Computed values

compound & space group & case & functional & formation enthalpy [eV] \\
\hline
ZrTi2Sn2S10 & P3m1 & neutral S vacancy (site 7 of 10), 45-atom cell, from the pure elements & r2SCAN+D3(BJ) & 2.03 \\